First-principles data

Calculations on hexagonal BaZn3F9 (P6/mmm) with DFT (r2SCAN) yield a formation energy per atom of -2.7 eV per atom.
Calculations on triclinic C12H16N2OS (P-1) with r2SCAN+rVV10 yield an effective mass of electrons of 4.40 m0.
Calculations on monoclinic K2BaPbF8 (P2/m) with r2SCAN shifted to the HSE06 gap yield a principal refractive index at 589 nm (axis inclined 39° to c) of 1.49, a refractive index n_b at 589 nm of 1.52 and a refractive index n at 45° from [100] (λ = 589 nm) of 1.53.
Calculations on CaMg4Ga2 (P42/mnm) with DFT (r2SCAN) yield a V/N of 22 Å^3/atom.
With DFT (r2SCAN), we obtain for trigonal LiSrRhF6 (P312) an electron mass m* in the basal (ab) plane of 12 m0 and an effective electron mass in the c direction of 7.7 m0.
Calculations on monoclinic MgSiS3 (P2_1/m) with r2SCAN+rVV10 yield an effective hole mass for density of states calculations of 3.2 m0, an effective density of states for holes at T = 300 K of 1.4e+20 per cm³ and an energy offset between the first and second valence bands of 0.10 eV.
With r2SCAN shifted to the HSE06 gap, we obtain for Zn7V3O12(SO4)(OH)3 (P63mc) a long-wavelength refractive index of 1.94, an electronic part of the relative permittivity (ε_el) of 3.78, a 589 nm refractive index of 1.99, a long-wavelength birefringence of 0.012, a birefringence value (Δn) at λ = 589 nm of 0.015 and a V-number of 27.
Calculations on orthorhombic Rb2PdI2Br2 (Pmm2) with r2SCAN+rVV10 yield a V/N of 40 Å^3/atom.
Calculations on Sc5Zr3N8 (R-3m) with DFT (r2SCAN) yield a Drude plasma frequency of 5.99 eV, an rms electron group velocity at E_F of 9.19 ×10⁵ m/s, a ρ_0λ product of 12.7 ×10⁻¹⁶ Ω m², a lowest plasma frequency ω_p of 5.95 eV, a Drude plasma energy (maximum over directions) of 6.01 eV and a resistivity–mean free path product along the best axis of 12.7 ×10⁻¹⁶ Ω m².
Calculations on orthorhombic Cs3V4O8(TeO3)2Cl (Pnnm) with r2SCAN+U yield a ⟨V_Bader⟩(Cs) of 36.4 Å^3, a ⟨V_Bader⟩(V) of 7.8 Å^3, a ⟨V_Bader⟩(Te) of 19.3 Å^3, a ⟨V_Bader⟩(Cl) of 32.7 Å^3 and a ⟨V_Bader⟩(O) of 17.0 Å^3.
Calculations on monoclinic Ca2ZrVO6 (P2_1/c) with r2SCAN+U yield an electron effective mass along [010] of 0.72 m0 and an effective electron mass in the a direction of 1.1 m0.
With DFT (r2SCAN), we obtain for cubic Sr2YAsO6 (Fm-3m) a V/N of 13 Å^3/atom.